Computed values

With DFT-r2SCAN, we obtain for triclinic Sr3B6O11(OH)2 in P-1 a mean Bader charge (Sr) of 1.68 e, a mean Bader charge (H) of 0.61 e, a mean Bader charge (B) of 2.43 e and a mean Bader charge (O) of -1.60 e.
With r²SCAN+U+rVV10 shifted to the HSE06 gap, we obtain for KVBr3 in P63/mmc a refractive index at 589 nm (across c) of 1.85 and a refractive index at 589 nm (along c) of 1.90.
Calculations on trigonal K3Li2RuF9 in P-3m1 with DFT-HSE06 yield a theoretical band gap of 2.44 eV.
Calculations on monoclinic Ca2CuRuO6 in P21/c with r²SCAN+U yield an energy above hull of 29 meV/atom and a density of 5.09 g/cm³.
With r²SCAN+U shifted to the HSE06 gap, we obtain for rhombohedral NiCoCm2O6 in R-3 a theoretical onset above band gap of 0.42 eV, an onset of direct absorption at 10 per μm of 1.99 eV, a direct absorption at 589 nm of 47 per μm and an efficiency of an ideal solar cell 0.5 μm thick by direct absorption of 17.7 %.
Calculations on Mg4Rh2SnGe in P-6m2 with DFT-r2SCAN yield an interband ε2 (3 eV) of 7.9 and an interband ε2 (5 eV) of 8.0.
When SnS2 (CdI2 type, P-3m1) is measured, the smallest direct gap is 2.88 eV (single crystal, forbidden direct transitions, optical absorption). When SnS2 (hexagonal, P-3m1) is measured, the band gap is 2.22 eV (300 K). With DFT-HSE06, we obtain for SnS2 in Fd-3m a theoretical least direct gap of 2.20 eV, a theoretical band gap with spin-orbit coupling of 2.07 eV and a theoretical least direct gap with spin-orbit coupling of 2.18 eV.
Calculations on orthorhombic KY2AgS4 in Cmcm with r²SCAN shifted to the HSE06 gap yield a theoretical onset above band gap of 0.45 eV, an onset of direct absorption at 10 per μm of 3.92 eV, a direct absorption at 589 nm of 0.00 per μm and an efficiency of an ideal solar cell 0.5 μm thick by direct absorption of 6.8 %.